formula  space group  system  theory  remark  result
monoclinic titanium vanadium oxide TiVO₄  No. 11  -4.5% biaxial strain in the (100) plane, other dimensions held  GGA-PBE  -  mean distance to the nearest neighbour 1.789 Å; shortest distance from V to its first shell of neighbours 1.711 Å; longest distance from V to its first shell of neighbours 1.919 Å
BiScSeTe₂  -  atomically thin sheet  GGA-PBE  -  mean distance to the nearest neighbour 2.939 Å; height between the outermost atoms 6.986 Å; lattice constant a 4.191 Å; mean distance from the Sc site to its 6 nearest neighbours 2.890 Å
hexagonal tantalum vanadium nitride TaV₂N₃  No. 187  on the lattice of TaNb2N3  LDA  -  mean distance to the nearest neighbour 2.184 Å; mean distance from the V site to its 6 nearest neighbours 2.172 Å
tetragonal strontium hafnium zirconium oxide Sr₃HfZr₂O₉  No. 123  on the lattice of Sr3HfTi2O9  GGA-PBE  -  mean distance to the nearest neighbour 2.169 Å; mean distance from the Zr site to its 6 nearest neighbours 2.009 Å
tetragonal GaBiO₂Te  No. 107  on the lattice of ScBiO2Te  GGA-PBE  -  mean distance to the nearest neighbour 2.408 Å
tetragonal Fe₄Pt₅Ni₇ intermetallic  No. 115  +4.5% shear strain between [100] and [001]  GGA-PBEsol  -  mean distance to the nearest neighbour 2.512 Å; shortest distance from Ni to its first shell of neighbours 2.490 Å; longest distance from Ni to its first shell of neighbours 2.760 Å
magnesium tin oxide Mg₃SnO₄  -  atomically thin sheet  GGA-PBE  -  mean distance to the nearest neighbour 2.044 Å; height between the outermost atoms 4.368 Å; lattice constant a 3.739 Å; lattice constant b 4.128 Å; mean distance from the Mg site to its 5 nearest neighbours 2.103 Å
orthorhombic scandium cobalt carbide Sc₃CoC₄  No. 71  +2% biaxial strain in the (001) plane, other dimensions held  GGA-PBE  -  mean distance to the nearest neighbour 1.885 Å; shortest distance from Co to its first shell of neighbours 2.092 Å; longest distance from Co to its first shell of neighbours 2.092 Å
monoclinic lead tungsten oxide PbWO₅  No. 6  on the lattice of SnWO5  GGA-PBEsol  -  mean distance to the nearest neighbour 1.919 Å; mean distance from the Pb site to its 5 nearest neighbours 2.119 Å
cubic SiGa  No. 216  -  r²SCAN  doubtful  mean distance to the nearest neighbour 2.424 Å; shortest distance from Ga to another atom 2.424 Å
cubic lanthanum gadolinium boride LaGdB₁₂  No. 225  +2% uniaxial strain along [110], other dimensions held  GGA-PBEsol  -  mean distance to the nearest neighbour 1.847 Å; shortest distance from B to its first shell of neighbours 1.639 Å; longest distance from B to its first shell of neighbours 1.767 Å
Sc5GaN6  P4/mmm  +2% biaxial strain in the (001) plane, other dimensions held  GGA-PBEsol  -  mean distance to the nearest neighbour 2.190 Å; shortest distance from N to its first shell of neighbours 2.135 Å; longest distance from N to its first shell of neighbours 2.269 Å
Sb2SeTe2  -  sheet, +2.25% biaxial strain in its plane  GGA-PBEsol  -  mean distance to the nearest neighbour 2.956 Å; height between the outermost atoms 7.057 Å; shortest distance from Se to its first shell of neighbours 2.824 Å; longest distance from Se to its first shell of neighbours 2.824 Å
Y4PSe3  Pm-3m  on the lattice of Y4PS3  GGA-PBE  -  mean distance to the nearest neighbour 2.781 Å; mean distance from the Se site to its 6 nearest neighbours 2.781 Å
monoclinic ordered SnS₀.₂₅Se₀.₅Te₀.₂₅  No. 6  on the lattice of Ge4SSe2Te  rev-vdW-DF2  -  mean distance to the nearest neighbour 2.716 Å; mean distance from the Sn site to its first shell of neighbours 2.744 Å
zirconium telluride ZrTe₂  -  atomically thin sheet, on the lattice of TiTe2  GGA-PBE  -  mean distance to the nearest neighbour 2.887 Å; height between the outermost atoms 3.819 Å; mean distance from the Zr site to its 6 nearest neighbours 2.887 Å